- potassium molybdate(VI) [Fd-3m], neutral V(Mo) center, 28-atom cell: DFT-r2SCAN net magnetic moment of the simulation cell (spin only) 6.001 μB, max. atomic spin moment m_s 1.271 μB
- LiAg2Cd [Fm-3m], (110) surface plane, 7.0 Å film: PBE+D3 (remark: doubtful) density of electronic states g(E) within roughly 0.2 eV on either side of the Fermi level 0.382 states/eV per atom
- Ga3AlPAs3 [Pm]: DFT-PBEsol lattice parameter along the a axis 5.598 Å, lattice constant b 3.970 Å, c-axis lattice parameter 7.944 Å
- CaCo2P2 [I4/mmm], (100) surface plane, 3.8 Å film: DFT-PBEsol average nearest-neighbor distance 2.260 Å, film thickness t from the outermost nuclear positions 2.105 Å, minimum nearest-neighbour distance 2.135 Å
- TiW2 [Fmmm], (100) surface plane, 6.3 Å film: DFT-PBEsol E_surf 3.47 J m⁻²
- Hf3ZrO8 [I-42m]: RPBE computed width of the largest electronic gap close to E_F 4.434 eV, computed energy separation between the highest filled and lowest empty states 4.434 eV
- HfTaSe2Te2 [Pm], 2D sheet, 1 layer: DFT-PBEsol density of electronic states g(E) within roughly 0.2 eV on either side of the Fermi level 0.482 states/eV per atom
- RhBi, (10-10)-cut slab, about 7 Å thick, with Zn for the outermost Bi: DFT-PBE (remark: doubtful) density of electronic states g(E) within roughly 0.2 eV on either side of the Fermi level 0.523 states/eV per atom
- IrSi2 [Fm-3m], (111) surface plane, 9.8 Å film: DFT (LDA) work function Φ 5.26 eV
- TiVO4 [P-421m], (100) surface plane, 9.1 Å film: DFT-PBEsol average nearest-neighbor distance 1.821 Å, film thickness t from the outermost nuclear positions 8.775 Å, minimum nearest-neighbour distance 1.737 Å
- WReMoS6, 2D sheet: DFT (LDA) (remark: doubtful: it includes the strain energy of another functional's geometry) ΔE_mix vs. isostructural 2D WMo2S6 and 2D WRe2S6 2.413 meV atom⁻¹
- Mg6SiGe2 [Immm]: DFT-PBEsol G_H 45.58 GPa, E_Hill 107.0 GPa, Poisson's ratio (Hill) 0.173, longitudinal wave velocity of the polycrystalline aggregate 6.460 km/s, polycrystalline transverse sound velocity 4.062 km/s, Debye temperature derived from elastic moduli 480.1 K